InGaZnO4 (amorphous), H atom (of a hydroxyl; nearest O at 0.986 and 1.78 Å; its O has Zn at 2.04 Å (which has 4 O), In at 2.29 Å (6 O), In at 2.45 Å (6 O)) at interstitial H (charge -1; as a hydroxyl; nearest metals Zn at 2.4 Å, Ga at 2.7 Å, In at 2.8 Å, In at 2.9 Å and Zn at 3.3 Å) / LAK on r2SCAN geometries (remark: such values missed their lab check, which had only other elements; a learned potential made the glass; metals trap two of the electrons, and in HSE06 such forms are almost never as stable as charge +1; includes a lasting rearrangement of the glass) / nuclear quadrupole coupling constant C_Q of ²H: 0.229 MHz / EFG asymmetry parameter η: 0.04